Relaxed structures from a DFT study of these cases:
- C on N's site with added H near the interface of Al2O3 on GaN(0001)
- C on N's site near the interface of Al2O3 on GaN(0001)

They can include metastable forms and reference structures, such as a clean host or a free molecule. Learned potentials proposed many of the starting structures, and made any amorphous part.

A periodic cell (Al52CGa75H5N74O79, charge +1, net moment 1 μB), relaxed in r2SCAN:
286
Lattice="11.4785 0 0 -0.4415 11.47 0 -0.3313 -0.3754 23.6772" pbc="T T T"
N 7.861 5.497 0.036
N 0.796 10.087 0.041
N 8.739 2.459 0.104
N 2.528 4.007 0.065
N 10.952 4.785 0.114
N 6.964 8.552 0.147
N 6.542 0.173 0.219
N 0.336 1.686 0.185
N 4.752 6.263 0.164
N 1.684 7.063 0.25
N 3.907 9.366 0.19
N 10.047 7.832 0.297
N 9.157 10.89 0.288
Ga 5.164 1.485 0.658
Ga 2.16 2.198 0.679
Ga 7.355 3.739 0.666
Ga 4.313 4.467 0.738
Ga 2.547 10.628 0.737
Ga 8.298 0.736 0.838
Ga 10.473 3.011 0.753
Ga 1.224 5.239 0.783
Ga 9.576 6 0.792
Ga 6.557 6.749 0.765
Ga 3.486 7.57 0.803
Ga 0.344 8.358 0.831
Ga 5.676 9.83 0.812
Ga 10.968 11.337 0.793
Ga 8.682 9.082 0.875
N 5.194 1.446 2.651
N 2.116 2.207 2.652
N 10.501 2.976 2.707
N 7.399 3.731 2.67
N 4.312 4.489 2.703
N 1.229 5.259 2.728
N 9.613 6.012 2.743
N 6.537 6.787 2.727
N 3.446 7.559 2.741
N 2.544 10.624 2.713
N 10.958 11.376 2.747
N 8.287 0.698 2.767
N 0.359 8.333 2.776
N 8.723 9.089 2.798
N 5.661 9.858 2.751
Ga 3.441 0.951 3.311
Ga 0.359 1.714 3.326
Ga 5.646 3.218 3.322
Ga 2.555 3.977 3.342
Ga 4.772 6.268 3.343
Ga 3.886 9.351 3.338
Ga 6.51 0.188 3.355
Ga 8.729 2.488 3.359
Ga 10.943 4.751 3.371
Ga 7.843 5.498 3.353
Ga 1.686 7.033 3.363
Ga 10.052 7.797 3.364
Ga 6.96 8.566 3.396
Ga 0.801 10.114 3.394
Ga 9.168 10.883 3.368
N 6.518 0.183 5.31
N 3.438 0.959 5.275
N 0.355 1.721 5.287
N 8.745 2.469 5.321
N 5.651 3.228 5.289
N 2.551 3.978 5.303
N 10.943 4.752 5.328
N 7.854 5.514 5.311
N 4.771 6.285 5.299
N 1.685 7.023 5.312
N 10.053 7.796 5.319
N 6.978 8.583 5.344
N 3.896 9.346 5.29
N 9.164 10.875 5.32
N 0.791 10.11 5.391
Ga 11.342 -0.03 5.893
Ga 5.199 1.458 5.941
Ga 7.411 3.738 5.947
Ga 4.32 4.501 5.919
Ga 6.537 6.79 5.946
Ga 3.45 7.562 5.926
Ga 0.341 8.255 5.902
Ga 5.655 9.867 5.95
Ga 2.622 10.649 5.881
Ga 8.282 0.685 5.953
Ga 2.111 2.207 5.961
Ga 10.507 2.974 5.97
Ga 1.231 5.242 5.966
Ga 9.61 6.016 5.964
Ga 8.752 9.085 5.967
N -0.109 -0.052 7.881
N 8.301 0.662 7.909
N 5.18 1.452 7.892
N 2.101 2.195 7.93
N 10.522 2.946 7.935
N 7.421 3.738 7.9
N 4.313 4.515 7.868
N 1.216 5.246 7.923
N 9.619 6.025 7.922
N 6.551 6.812 7.895
N 3.446 7.582 7.865
N 0.356 8.292 7.894
N 8.789 9.082 7.925
N 5.649 9.88 7.9
N 2.588 10.645 7.865
Ga 0.791 10.123 7.98
Ga 6.519 0.204 8.55
Ga 8.739 2.447 8.538
Ga 5.637 3.24 8.499
Ga 2.568 3.985 8.539
Ga 4.774 6.306 8.485
Ga 6.993 8.611 8.514
Ga 3.887 9.352 8.533
Ga 3.432 0.945 8.586
Ga 0.356 1.682 8.63
Ga 10.911 4.742 8.576
Ga 7.849 5.525 8.559
Ga 1.713 7.03 8.569
Ga 10.083 7.781 8.606
Ga 9.19 10.871 8.576
H 0.923 9.635 9.901
N 5.621 3.262 10.424
N 4.784 6.334 10.413
N 7.017 8.665 10.449
N 6.503 0.259 10.496
N 3.398 0.92 10.541
N 8.732 2.436 10.475
N 2.588 3.971 10.509
N 7.807 5.526 10.523
N 3.897 9.415 10.473
N 9.245 10.871 10.523
N 0.349 1.607 10.629
N 10.842 4.697 10.553
C 1.721 7.013 10.557
N 10.101 7.727 10.572
N 0.839 9.934 10.87
Ga 1.167 5.189 11.029
Ga 7.385 3.709 11.051
Ga 4.367 4.568 11.072
Ga 6.521 6.873 11.087
Ga 3.506 7.642 11.11
Ga 8.793 9.103 11.118
Ga 5.673 9.937 11.066
Ga 8.287 0.664 11.18
Ga 5.158 1.529 11.166
Ga 2.122 2.205 11.223
Ga 10.459 2.897 11.155
Ga 9.523 5.983 11.294
Ga 2.619 10.626 11.283
Ga -0.53 11.279 11.361
Ga 0.316 8.128 11.472
H 8.347 0.575 12.711
O 6.63 7.396 12.844
O 4.798 1.932 12.934
O 7.311 3.358 12.87
O 4.777 4.781 12.912
O 1.061 4.995 12.864
O 3.947 7.54 12.898
O 9.116 8.968 12.941
O 5.374 10.011 12.881
O 1.825 2.425 13.057
O 10.376 2.971 13.088
O -0.242 10.731 13.143
O 2.592 10.846 13.141
O 9.058 6.124 13.151
O 0.212 7.824 13.314
Al 5.597 3.303 13.749
Al 8.182 7.676 13.694
Al 0.483 3.557 13.813
Al 5.345 8.394 13.824
Al 8.706 2.896 13.903
Al 4.063 6.085 13.911
Al 0.844 6.322 14.012
Al 4.21 10.891 13.954
Al 10.578 9.224 14.153
Al 1.146 11.168 14.364
Al 2.831 2.407 14.548
O 2.468 6.178 14.75
O 8.637 1.32 14.757
O -0.302 5.191 14.862
Al 9.342 5.723 14.944
O 6.985 8.626 14.868
O 5.518 0.496 15.028
O 4.124 3.584 14.998
O 4.3 9.427 14.987
O 5.108 6.856 15.071
O 9.624 7.626 15.128
O 0.406 0.803 15.207
O 6.651 2.98 15.226
O 8.962 4.009 15.197
O 3.018 0.761 15.258
O 0.709 9.648 15.268
O 9.439 10.259 15.259
Al 10.135 0.522 15.396
O 1.359 3.15 15.368
Al 7.014 1.182 15.611
O 7.54 5.945 15.68
Al 7.953 9.65 15.976
Al 6.511 7.321 16.148
Al 7.449 4.222 16.301
Al 4.483 0.856 16.52
Al 2.458 6.511 16.493
O 7.233 11.101 16.577
Al 0.622 1.998 16.662
Al 4.333 3.966 16.73
Al -0.135 5.093 16.662
Al 4.091 9.175 16.675
O 0.758 6.565 16.807
O 2.615 8.23 16.84
O 10.309 1.493 16.851
Al 0.978 9.062 16.905
O 9.746 5.829 16.985
Al 9.606 7.612 17.048
O 7.96 8.28 17.112
O 6.138 1.46 17.223
O 3.799 2.379 17.297
O 5.91 4.528 17.371
O 3.213 5.218 17.416
O 5.334 8.059 17.363
O 10.762 8.896 17.45
O 0.045 3.592 17.531
O 3.979 10.765 17.473
O 8.491 3.832 17.787
Al 7.121 0.375 18.098
O 1.498 1.403 18.142
Al 9.516 2.458 18.056
O 1.552 9.845 18.481
Al 9.055 5.365 18.715
O 8.475 1.183 18.781
Al 3.3 2.325 18.992
O 9.688 7.224 19.023
Al 5.07 7.679 19.076
Al 10.268 9.311 19.128
Al 1.53 -0.024 19.21
Al 5.885 4.64 19.202
O 5.898 10.793 19.267
O -0.634 11.026 19.312
Al 0.309 3.468 19.394
O 2.139 3.682 19.378
Al 2.917 5.33 19.376
O 4.639 6.013 19.423
O 1.653 6.646 19.437
O 3.742 8.812 19.435
O 8.679 10.126 19.364
Al 4.086 10.652 19.373
O 10.546 2.207 19.506
O 10.698 4.962 19.473
O 3.39 0.601 19.607
Al 9.858 0.502 19.689
O 4.812 3.269 19.676
O 7.525 5.216 19.711
Al 1.938 8.447 19.66
Al -0.207 6.673 19.837
O 6.5 8.093 19.944
Al 7.111 9.688 19.871
O 0.108 8.508 20.093
O 1.577 -0.285 21.142
O 6.728 2.077 21.342
O 0.528 3.613 21.315
O 3.032 5.154 21.304
O 3.974 10.621 21.331
O 9.325 0.631 21.421
O 3.402 2.286 21.548
O 5.8 4.771 21.532
O 2.036 8.641 21.48
Al 5.24 2.937 21.552
O 8.954 3.858 21.577
Al 7.597 5.132 21.65
O 10.787 6.323 21.573
O 7.239 9.759 21.642
Al 3.162 0.457 21.674
O 8.022 6.92 21.731
O 4.829 7.643 21.745
O 10.023 9.264 21.75
Al 2.232 3.647 21.849
Al 0.472 9.589 21.768
Al 8.344 2.133 21.893
Al 10.601 4.518 21.906
Al 6.631 8.068 21.886
Al 4.475 5.897 21.979
Al 3.663 9.002 22.01
Al 9.627 7.528 22.148
Al 8.761 10.479 22.145
H -0.022 1.284 22.841
H 6.246 -0.231 22.875
H 1.345 6.719 22.907
N 3.094 0.51 23.649
N 5.262 2.865 23.644

A periodic cell (Al52CGa75H5N74O79, charge +1, net moment 1 μB), relaxed in r2SCAN:
286
Lattice="11.4785 0 0 -0.4415 11.47 0 -0.3313 -0.3754 23.6772" pbc="T T T"
N 7.864 5.498 0.037
N 0.797 10.09 0.036
N 8.743 2.46 0.11
N 2.529 4.006 0.077
N 10.956 4.787 0.124
N 6.544 0.175 0.231
N 0.34 1.689 0.187
N 4.753 6.266 0.168
N 1.689 7.063 0.249
N 6.967 8.556 0.152
N 3.91 9.368 0.19
N 10.048 7.834 0.292
N 9.159 10.89 0.286
Ga 5.164 1.486 0.667
Ga 2.161 2.196 0.696
Ga 7.358 3.739 0.67
Ga 4.316 4.468 0.744
Ga 2.548 10.629 0.739
Ga 8.306 0.735 0.847
Ga 10.479 3.009 0.764
Ga 1.228 5.244 0.795
Ga 9.579 6.005 0.799
Ga 6.561 6.75 0.766
Ga 3.486 7.574 0.813
Ga 0.346 8.358 0.826
Ga 5.675 9.83 0.822
Ga 10.97 11.34 0.793
Ga 8.689 9.085 0.882
N 5.191 1.445 2.66
N 2.117 2.203 2.668
N 10.509 2.972 2.718
N 7.402 3.729 2.673
N 4.314 4.489 2.707
N 1.234 5.263 2.738
N 9.618 6.015 2.749
N 6.54 6.786 2.727
N 2.547 10.625 2.707
N 10.961 11.377 2.738
N 8.297 0.694 2.776
N 3.446 7.565 2.753
N 0.361 8.332 2.763
N 8.733 9.092 2.806
N 5.659 9.857 2.763
Ga 3.438 0.941 3.331
Ga 5.647 3.217 3.326
Ga 2.556 3.976 3.349
Ga 4.773 6.27 3.341
Ga 6.517 0.192 3.354
Ga 0.36 1.699 3.352
Ga 8.734 2.487 3.363
Ga 10.947 4.749 3.376
Ga 7.848 5.498 3.354
Ga 1.679 7.044 3.378
Ga 10.066 7.802 3.38
Ga 6.968 8.565 3.392
Ga 3.877 9.361 3.357
Ga 0.801 10.113 3.39
Ga 9.187 10.885 3.391
N 6.531 0.19 5.309
N 3.43 0.94 5.298
N 0.355 1.691 5.317
N 8.749 2.469 5.324
N 5.651 3.224 5.293
N 2.55 3.98 5.311
N 10.946 4.744 5.332
N 7.859 5.512 5.311
N 4.775 6.282 5.297
N 1.674 7.039 5.328
N 10.074 7.802 5.334
N 6.985 8.579 5.34
N 3.881 9.361 5.321
N 0.792 10.105 5.34
N 9.195 10.878 5.346
Ga 5.192 1.45 5.936
Ga 7.415 3.735 5.945
Ga 4.321 4.498 5.917
Ga 6.541 6.788 5.938
Ga 3.447 7.555 5.91
Ga 5.667 9.873 5.911
Ga 2.548 10.636 5.948
Ga -0.079 -0.085 5.984
Ga 8.303 0.683 5.95
Ga 2.11 2.204 5.967
Ga 10.516 2.961 5.971
Ga 1.229 5.254 5.963
Ga 9.621 6.02 5.958
Ga 0.355 8.316 5.968
Ga 8.764 9.086 5.965
N 8.308 0.666 7.91
N 5.178 1.449 7.89
N 2.102 2.198 7.939
N 10.524 2.943 7.939
N 7.421 3.734 7.901
N 4.315 4.514 7.87
N 1.218 5.248 7.925
N 9.617 6.017 7.916
N 6.553 6.807 7.891
N 3.458 7.576 7.86
N 0.358 8.311 7.922
N 8.787 9.082 7.926
N 5.69 9.891 7.876
N 2.551 10.625 7.92
N -0.061 -0.101 7.951
Ga 3.936 9.369 8.356
Ga 6.527 0.217 8.529
Ga 8.744 2.448 8.536
Ga 5.637 3.237 8.493
Ga 2.567 3.987 8.533
Ga 4.779 6.3 8.481
Ga 7.006 8.599 8.496
Ga 3.428 0.936 8.578
Ga 0.354 1.667 8.626
Ga 10.912 4.74 8.568
Ga 7.855 5.52 8.551
Ga 1.698 7.041 8.557
Ga 10.088 7.777 8.585
Ga 0.795 10.072 8.598
Ga 9.204 10.874 8.571
H 2.842 9.099 10.039
N 5.627 3.251 10.422
N 4.81 6.309 10.413
N 6.973 8.658 10.437
N 6.463 0.24 10.48
N 3.387 0.958 10.545
N 8.723 2.428 10.48
N 2.584 3.999 10.505
N 10.838 4.707 10.549
N 7.816 5.523 10.518
C 1.733 7.03 10.54
N 3.739 9.365 10.468
N 9.213 10.875 10.525
N 0.341 1.623 10.632
N 10.064 7.743 10.551
N 0.816 10.004 10.588
Ga 7.388 3.712 11.05
Ga 1.153 5.215 11.023
Ga 4.374 4.548 11.07
Ga 6.529 6.853 11.087
Ga 8.77 9.104 11.105
Ga 5.694 9.939 11.061
Ga 8.269 0.66 11.177
Ga 5.146 1.532 11.17
Ga 2.1 2.243 11.22
Ga 10.452 2.905 11.152
Ga 3.508 7.494 11.182
Ga 9.528 6 11.29
Ga 0.304 8.226 11.334
Ga 2.478 10.725 11.297
Ga -0.533 11.27 11.317
H 8.25 0.549 12.708
O 6.61 7.391 12.839
O 5.277 9.963 12.828
O 4.805 1.925 12.942
O 7.313 3.364 12.871
O 4.779 4.771 12.908
O 1.065 5.009 12.854
O 3.927 7.486 12.945
O 9.079 8.967 12.928
O 1.829 2.451 13.059
O 10.377 2.987 13.086
O 9.045 6.125 13.145
O -0.238 10.707 13.098
O 2.551 10.848 13.141
O 0.209 7.854 13.219
Al 5.604 3.303 13.745
Al 8.163 7.67 13.688
Al 0.481 3.58 13.813
Al 5.317 8.359 13.834
Al 8.711 2.905 13.897
Al 4.044 6.026 13.962
Al 0.831 6.361 13.964
Al 4.175 10.886 13.953
Al 10.566 9.209 14.109
Al 1.117 11.164 14.35
Al 2.822 2.421 14.557
O 8.633 1.324 14.74
O 2.429 6.183 14.766
O -0.299 5.223 14.85
Al 9.338 5.73 14.938
O 6.964 8.625 14.861
O 5.524 0.473 15.015
O 4.108 3.626 14.994
O 4.283 9.418 14.979
O 5.099 6.835 15.09
O 9.633 7.632 15.111
O 0.39 0.804 15.178
O 3.023 0.764 15.243
O 6.642 2.981 15.227
O 8.967 4.011 15.195
O 9.431 10.254 15.226
O 0.698 9.644 15.252
Al 10.12 0.514 15.385
O 1.345 3.154 15.372
Al 7.013 1.177 15.6
O 7.535 5.945 15.657
Al 7.952 9.646 15.959
Al 6.509 7.317 16.153
Al 7.452 4.225 16.299
Al 4.487 0.851 16.514
Al 2.422 6.507 16.513
O 7.248 11.104 16.567
Al 0.607 1.988 16.653
Al 4.337 3.978 16.734
Al -0.155 5.083 16.656
Al 4.077 9.167 16.674
O 10.302 1.466 16.847
O 2.592 8.231 16.834
O 0.737 6.539 16.877
Al 0.97 9.092 16.904
O 9.727 5.832 16.968
Al 9.614 7.616 17.043
O 7.961 8.273 17.093
O 6.138 1.449 17.211
O 3.805 2.383 17.283
O 5.916 4.536 17.372
O 3.216 5.224 17.418
O 5.329 8.062 17.361
O 10.755 8.915 17.442
O 0 3.57 17.52
O 3.973 10.762 17.463
O 8.492 3.831 17.782
Al 9.536 2.466 18.047
Al 7.134 0.377 18.09
O 1.496 1.393 18.117
O 1.551 9.856 18.479
Al 9.054 5.368 18.709
O 8.479 1.195 18.775
Al 3.304 2.331 18.981
O 9.691 7.229 19.008
Al 5.068 7.683 19.076
Al 10.264 9.315 19.129
Al 1.527 -0.017 19.209
Al 5.888 4.646 19.208
O 5.897 10.8 19.257
O -0.636 11.029 19.317
Al 0.306 3.475 19.394
O 2.133 3.681 19.356
Al 2.92 5.328 19.382
O 4.641 6.016 19.424
O 3.74 8.818 19.426
O 8.672 10.131 19.354
Al 4.084 10.658 19.368
O 10.554 2.206 19.508
O 10.704 4.969 19.451
O 1.665 6.649 19.453
O 3.39 0.61 19.598
Al 9.855 0.507 19.687
O 4.809 3.274 19.67
O 7.53 5.218 19.71
Al 1.938 8.451 19.659
Al -0.201 6.674 19.826
O 6.498 8.099 19.942
Al 7.106 9.695 19.873
O 0.11 8.508 20.084
O 1.579 -0.277 21.14
O 6.731 2.086 21.343
O 0.532 3.626 21.313
O 3.038 5.144 21.305
O 3.973 10.626 21.326
O 9.322 0.633 21.419
O 3.403 2.29 21.549
O 5.802 4.774 21.53
O 2.037 8.651 21.477
Al 5.24 2.94 21.556
O 8.96 3.861 21.58
O 10.783 6.322 21.563
O 7.236 9.764 21.642
Al 3.162 0.462 21.679
Al 7.6 5.135 21.653
O 8.02 6.924 21.729
O 4.828 7.646 21.743
O 10.022 9.267 21.74
Al 0.473 9.596 21.767
Al 8.346 2.136 21.898
Al 2.232 3.646 21.865
Al 10.605 4.522 21.92
Al 6.631 8.072 21.89
Al 4.476 5.899 21.982
Al 3.663 9.007 22.013
Al 9.627 7.529 22.144
Al 8.761 10.481 22.145
H -0.013 1.292 22.843
H 6.25 -0.23 22.887
H 1.356 6.715 22.906
N 5.264 2.866 23.647
N 3.095 0.514 23.651

A periodic cell (Al52CGa75H5N74O79, charge +1, net moment 1 μB), relaxed in r2SCAN:
286
Lattice="11.4785 0 0 -0.4415 11.47 0 -0.3313 -0.3754 23.6772" pbc="T T T"
N 7.861 5.496 0.039
N 0.794 10.086 0.04
N 8.739 2.458 0.109
N 2.525 4.005 0.074
N 10.953 4.786 0.125
N 6.539 0.172 0.228
N 0.336 1.686 0.187
N 4.749 6.264 0.171
N 6.963 8.554 0.152
N 3.904 9.363 0.19
N 1.683 7.062 0.256
N 10.044 7.833 0.297
N 9.155 10.89 0.286
Ga 5.16 1.483 0.665
Ga 2.158 2.193 0.69
Ga 7.354 3.737 0.668
Ga 4.313 4.464 0.74
Ga 2.544 10.626 0.738
Ga 8.299 0.733 0.845
Ga 10.474 3.008 0.762
Ga 1.225 5.241 0.795
Ga 9.575 6.003 0.799
Ga 6.558 6.749 0.766
Ga 3.482 7.571 0.815
Ga 0.342 8.357 0.833
Ga 5.67 9.829 0.819
Ga 10.967 11.336 0.793
Ga 8.683 9.085 0.883
N 5.186 1.44 2.66
N 2.112 2.198 2.665
N 10.502 2.972 2.716
N 7.397 3.728 2.673
N 4.311 4.485 2.705
N 1.23 5.261 2.744
N 6.535 6.786 2.728
N 2.538 10.621 2.707
N 10.954 11.374 2.74
N 8.287 0.693 2.775
N 9.614 6.016 2.753
N 3.439 7.56 2.758
N 0.354 8.329 2.775
N 8.723 9.092 2.81
N 5.649 9.856 2.758
Ga 3.433 0.934 3.331
Ga 0.354 1.699 3.347
Ga 5.643 3.212 3.323
Ga 2.555 3.969 3.342
Ga 4.77 6.265 3.339
Ga 6.508 0.186 3.359
Ga 8.727 2.485 3.362
Ga 10.941 4.747 3.373
Ga 7.843 5.496 3.352
Ga 1.675 7.042 3.382
Ga 10.055 7.803 3.384
Ga 6.954 8.568 3.394
Ga 3.871 9.359 3.357
Ga 0.795 10.114 3.396
Ga 9.178 10.887 3.389
N 6.518 0.18 5.313
N 3.425 0.927 5.298
N 0.346 1.694 5.31
N 8.742 2.469 5.324
N 5.648 3.218 5.291
N 2.552 3.968 5.305
N 10.942 4.747 5.333
N 7.856 5.512 5.31
N 4.774 6.276 5.297
N 10.062 7.809 5.347
N 6.962 8.586 5.341
N 3.866 9.356 5.314
N 9.181 10.883 5.342
N 1.67 7.035 5.351
N 0.778 10.101 5.353
Ga 5.186 1.443 5.938
Ga 7.409 3.734 5.944
Ga 4.321 4.49 5.913
Ga 1.232 5.235 5.946
Ga 6.542 6.792 5.933
Ga 3.457 7.56 5.906
Ga 5.633 9.871 5.949
Ga 11.382 -0.077 5.979
Ga 8.285 0.683 5.954
Ga 2.105 2.188 5.956
Ga 10.507 2.963 5.97
Ga 9.614 6.021 5.957
Ga 0.35 8.31 5.951
Ga 8.735 9.098 5.96
Ga 2.544 10.623 5.963
N -0.107 -0.052 7.94
N 8.283 0.677 7.912
N 5.171 1.448 7.89
N 2.094 2.162 7.925
N 10.512 2.969 7.937
N 7.414 3.739 7.9
N 4.318 4.505 7.869
N 1.235 5.183 7.91
N 9.617 6.027 7.918
N 6.582 6.815 7.886
N 3.513 7.562 7.85
N 0.18 8.463 7.926
N 8.714 9.12 7.916
N 5.614 9.889 7.9
N 2.522 10.615 7.92
Ga 8.735 2.454 8.541
Ga 5.641 3.224 8.503
Ga 2.595 3.901 8.54
Ga 4.852 6.277 8.483
Ga 6.947 8.631 8.518
Ga 3.86 9.364 8.544
Ga 6.507 0.207 8.553
Ga 3.432 0.916 8.58
Ga 0.332 1.694 8.629
Ga 10.905 4.752 8.588
Ga 7.856 5.514 8.56
Ga 2.039 6.721 8.644
Ga 9.935 7.803 8.599
Ga 0.768 10.198 8.624
Ga 9.175 10.896 8.581
H 0.679 7.957 8.66
N 5.621 3.26 10.43
N 4.79 6.327 10.41
N 6.489 0.266 10.501
N 3.396 0.926 10.534
N 8.729 2.446 10.479
N 2.592 3.965 10.504
N 7.808 5.532 10.524
C 1.73 7.008 10.547
N 10.06 7.749 10.547
N 6.986 8.673 10.452
N 3.881 9.409 10.477
N 9.218 10.886 10.53
N 0.338 1.631 10.627
N 10.843 4.716 10.557
N 0.8 10.019 10.578
Ga 1.172 5.191 11.038
Ga 7.383 3.717 11.055
Ga 4.367 4.564 11.079
Ga 6.52 6.879 11.094
Ga 3.511 7.644 11.124
Ga 8.759 9.125 11.122
Ga 5.644 9.95 11.079
Ga 8.271 0.677 11.188
Ga 5.139 1.528 11.175
Ga 2.113 2.2 11.215
Ga 10.454 2.911 11.162
Ga 2.542 10.616 11.219
Ga 9.526 6.009 11.298
Ga 0.321 8.243 11.309
Ga -0.525 11.278 11.326
H 8.32 0.594 12.718
O 6.611 7.396 12.848
O 4.766 1.951 12.945
O 7.309 3.361 12.872
O 4.777 4.791 12.913
O 1.08 4.993 12.86
O 3.94 7.541 12.902
O 9.085 8.964 12.934
O 5.349 10.025 12.889
O 1.826 2.425 13.042
O 10.384 2.986 13.092
O 9.05 6.126 13.147
O -0.241 10.702 13.1
O 2.558 10.821 13.091
O 0.212 7.842 13.187
Al 8.163 7.671 13.695
Al 5.6 3.312 13.754
Al 0.502 3.561 13.814
Al 5.328 8.413 13.83
Al 8.711 2.903 13.904
Al 4.054 6.09 13.918
Al 0.839 6.36 13.954
Al 4.162 10.914 13.957
Al 10.574 9.202 14.108
Al 1.139 11.131 14.326
Al 2.862 2.385 14.509
O 2.447 6.203 14.739
O 8.654 1.325 14.754
O -0.282 5.222 14.852
Al 9.353 5.731 14.939
O 6.975 8.633 14.866
O 5.542 0.493 15.015
O 4.129 3.589 14.991
O 4.273 9.441 14.986
O 5.095 6.866 15.079
O 9.641 7.631 15.11
O 3.063 0.723 15.201
O 0.427 0.776 15.193
O 6.664 2.983 15.221
O 8.973 4.02 15.192
O 0.705 9.607 15.236
O 9.443 10.256 15.231
Al 10.151 0.514 15.384
O 1.385 3.128 15.353
Al 7.031 1.18 15.603
O 7.539 5.953 15.663
Al 7.962 9.653 15.961
Al 6.509 7.327 16.146
Al 7.456 4.23 16.295
Al 4.51 0.851 16.51
Al 2.449 6.516 16.487
Al 0.639 1.997 16.647
O 7.252 11.104 16.573
Al 4.332 3.967 16.723
Al -0.13 5.112 16.657
Al 4.089 9.179 16.675
O 10.329 1.495 16.832
O 0.753 6.587 16.837
O 2.619 8.23 16.84
Al 0.972 9.044 16.89
O 9.744 5.836 16.969
Al 9.611 7.618 17.042
O 7.965 8.281 17.097
O 6.153 1.459 17.216
O 3.807 2.371 17.278
O 5.913 4.53 17.363
O 3.209 5.218 17.402
O 5.338 8.069 17.363
O 10.753 8.913 17.441
O 0.056 3.598 17.511
O 3.988 10.77 17.473
O 8.501 3.835 17.777
Al 9.534 2.463 18.039
Al 7.137 0.376 18.093
O 1.515 1.4 18.126
O 1.548 9.841 18.468
Al 9.057 5.369 18.708
O 8.491 1.19 18.768
Al 3.293 2.32 18.971
O 9.689 7.225 19.011
Al 5.07 7.683 19.074
Al 10.272 9.321 19.122
Al 1.536 -0.027 19.2
Al 5.885 4.64 19.195
O 5.907 10.801 19.266
O -0.629 11.035 19.306
Al 0.313 3.481 19.385
O 2.141 3.682 19.366
Al 2.92 5.329 19.375
O 4.64 6.013 19.413
O 1.659 6.646 19.444
O 3.744 8.818 19.433
O 8.682 10.131 19.365
Al 4.094 10.657 19.375
O 10.56 2.213 19.493
O 10.704 4.97 19.453
O 3.392 0.602 19.605
Al 9.865 0.512 19.687
O 4.808 3.269 19.666
O 7.526 5.213 19.707
Al 1.939 8.45 19.654
Al -0.205 6.676 19.832
O 6.499 8.097 19.944
Al 7.114 9.69 19.873
O 0.107 8.51 20.086
O 1.579 -0.287 21.137
O 6.731 2.084 21.341
O 0.531 3.625 21.311
O 3.036 5.149 21.304
O 3.977 10.623 21.333
O 9.328 0.636 21.418
Al 5.237 2.938 21.547
O 5.799 4.772 21.532
O 2.036 8.643 21.476
O 3.403 2.287 21.552
O 8.958 3.86 21.58
Al 7.597 5.132 21.648
O 10.782 6.321 21.568
O 7.239 9.761 21.643
Al 3.161 0.458 21.675
O 8.02 6.92 21.731
O 4.828 7.641 21.745
O 10.023 9.265 21.748
Al 0.473 9.589 21.767
Al 8.345 2.135 21.897
Al 2.232 3.646 21.857
Al 10.604 4.52 21.918
Al 6.63 8.07 21.889
Al 4.474 5.897 21.985
Al 3.662 9.001 22.011
Al 9.625 7.529 22.148
Al 8.763 10.482 22.144
H -0.02 1.289 22.843
H 6.244 -0.232 22.884
H 1.349 6.715 22.912
N 5.261 2.863 23.647
N 3.091 0.51 23.65
